Computed values

When GaP (F-43m) with Se on 3.12% of the P sites (7.7×10²⁰ cm⁻³) (periodic array of neutral dopants, at the undoped r2SCAN lattice, no spin-orbit coupling) is calculated with HSE06 on r2SCAN geometries (remark: this method missed its lab check), the optical effective mass for the same electron doping modeled by a rigid Fermi-level shift in the undoped host is 0.420 m₀ and the unscreened ħω_p (undoped host, rigid bands, same electron concentration) is 1.59 eV.